{"compound": "Al5Mo", "space_group": "R-3c", "system": "random distribution of aluminum vacancies, concentration 8% on the aluminum sublattice, 6.2 per 100 sites overall", "method": "LDA on PBEsol geometries", "remark": "many defects may have changed form on relaxing", "Fermi-level DOS per atom [states/(eV atom)]": 0.35}
{"compound": "reaction 3/2 RuSi(s) + Ru(chd)(CO)3(g) → 3/2 SiO2(s) + 5/2 Ru(s) + 7 C(s) + 2 CH4(g)", "system": "chd: 1,3-cyclohexadiene", "method": "RPBE//rev-vdW-DF2", "remark": "this method missed its lab check, putting depositions too far uphill", "electronic energy of reaction [eV]": -6.86, "free energy change of the reaction at 200 °C, 1 bar of each gas [eV]": -6.77, "free energy change of the reaction at 300 °C, 1 bar of each gas [eV]": -6.74, "free energy change of the reaction at 400 °C, 1 bar of each gas [eV]": -6.70}